Calculated properties

Formula  Symmetry  System  Method  Remark  Result
Y2FeS5  P21  -  r2SCAN+rVV10  -  density 4.25 g/cm³; energy above competing phases 163 meV/atom; cohesive energy 5.19 eV/atom; states at Fermi level 0.08 per eV per atom
CrPdSe3  Pm  -  r2SCAN+rVV10  -  density 6.64 g/cm³; energy above competing phases 42 meV/atom; cohesive energy 3.81 eV/atom; states at Fermi level 0.35 per eV per atom
Ru2O5  C2/c  -  r2SCAN  -  largest atomic moment 0.96 μB; magnetisation 0.00 T; lead of parallel spins over the best other order -105 meV per magnetic atom
Re4MoC3  P-6m2  (20-23) face  r2SCAN  -  surface energy 3.8 J/m2
W2InYN6  C2/c  -  r2SCAN  -  formation energy -0.7 eV/atom
AlGaCuPN4  I-4  -  HSE06  -  calculated least direct gap 3.41 eV; calculated band gap with spin-orbit coupling 2.83 eV
W2Ba5Li2TeO15  P63mc  -  r2SCAN+U  -  volume 14 Å³/atom
Nb2AlScTe6  P3m1  -  r2SCAN+rVV10  -  volume 28 Å³/atom
VSnMnO6  Pbcn  -  r2SCAN+U+rVV10  the magnetic order is undecided  magnetic moment 0.1 μB/atom
palladium dioxide  Pbcn  -  r2SCAN+U  -  formation energy -0.5 eV/atom
Cr2Ge  I4/mmm  -  r2SCAN  -  formation energy 0.1 eV/atom
Bi2Ti2Ba  I4/mmm  (1 0 4) face  r2SCAN  -  surface energy 0.7 J/m2